r2SCAN+rVV10 gives NbPt3S8 in C2/m a formation energy of -0.63 eV/atom.
HSE predicts that ZrNb2Si2C5 in P3m1 (remark: doubtful: it includes the strain energy of another functional's geometry) has a formation energy of 0.02 eV/atom.
GGA-PBEsol gives spinel CoNi2O4 in Fd-3m (remark: doubtful) a formation energy of -0.97 eV/atom.
GGA-PBEsol predicts that InAl4P4As in R3m has a formation energy of -0.46 eV/atom.